Calculated properties

PbSnSe2 in P-1, neutral Pb vacancy, 32-atom cell, from the pure elements by r2SCAN meta-GGA (remark: doubtful) -> E_form 1.16 eV